tetragonal Cs2KCa2Br7 [#139] was studied in r2SCAN + spin-orbit coupling, where its valence-band spin splitting equals 0.00 meV, its spin-splitting coefficient α_VB equals 0.00 eV Å, its spin-orbit-induced spin splitting in the conduction band equals 0.00 meV and its CB spin-splitting coefficient α equals 0.00 eV Å.
Within r2SCAN+rVV10 shifted to the HSE06 gap, ZnTe [P-3m1] is found to have a calculated energy difference ΔE (absorption onset minus band gap) of 0.91 eV, a direct absorption edge (α = 10 μm⁻¹) of 2.94 eV, a direct absorption coefficient at 589 nm of 0.15 per μm and a η_max of an ideal 0.5 μm thick solar cell (direct transitions only) of 8.3 %.
triclinic C14H22N2NiO4S4 [#2] was studied in r2SCAN+rVV10, where its N-site V_zz equals -2.36 ×10²¹ V/m², its EFG asymmetry (N) equals 0.66, its N quadrupolar coupling magnitude equals 1.17 MHz, its highest-frequency N NQR line equals 1.07 MHz, its Ni-site V_zz equals -12.3 ×10²¹ V/m² and its EFG asymmetry (Ni) equals 0.05.
orthorhombic BaZn2Ti2O7 [#44] was studied in r²SCAN, where its electron band mass equals 3.80 m_0.
tetragonal Fe3Rh12Ga [#123] was studied in r²SCAN, where its 3d-projected local density of states at the Fermi level per eV per iron atom equals 0.43, its 4d-projected local density of states at the Fermi level per eV per rhodium atom equals 0.85, its 4s-projected local density of states at the Fermi level per eV per gallium atom equals 0.11 and its 4p-projected local density of states at the Fermi level per eV per gallium atom equals 0.14.
Within r²SCAN, tetragonal LaMnRuSi2 [#119] is found to have a La-site V_zz of -7.45 ×10²¹ V/m², an EFG asymmetry (La) of 0.00, a La quadrupolar coupling magnitude of 37.1 MHz, a highest-frequency La NQR line of 7.96 MHz, a Mn-site V_zz of 1.59 ×10²¹ V/m² and an EFG asymmetry (Mn) of 0.00.
Sr11AlSb9 [Iba2] was studied in r2SCAN+rVV10, where its mean Bader effective charge Q_B of Sr equals 1.38 e, its mean Bader effective charge Q_B of Al equals 1.31 e and its mean Bader effective charge Q_B of Sb equals -1.83 e.
Within r2SCAN+U, monoclinic CaYMo2O6 [#6] is found to have a minimum molybdenum–oxygen bond distance d_min of 2.00 Å, a minimum yttrium–oxygen bond distance d_min of 2.21 Å and a minimum calcium–oxygen bond distance d_min of 2.26 Å.